PBEsol run on Al₂Te₄Se (I4/m) finished: electron band mass = 0.38 m_0
r²SCAN+D3(BJ) run on CsLi₂SbBr₆ (R3̄) finished: electron band mass = 0.86 m_0
HISS run on ZnGaAlSO₃ (P1) finished: electron band mass = 0.33 m_0
r2SCAN run on CaMg2S3 (P-3m1) finished: electron band mass = 0.49 m_0
r2SCAN run on RbNaTeBr₆ (P312) finished: electron band mass = 1.63 m_0
HISS run on Pb₃HfTi₂O₉ (P4mm) finished: electron band mass = 0.86 m_0
PBEsol run on ordered Mg₀.₅Hg₀.₅Te (Amm2) finished: electron band mass = 0.08 m_0
r2SCAN run on Na₂SrPbI₆ (R3) finished: electron band mass = 1.35 m_0